Calculated properties

r2SCAN+D4 gives NH₄Se₂Cl₃ [P-1] (species: HCl, start: crystal) a theoretical weight loss on complete HCl release of 38.7 %.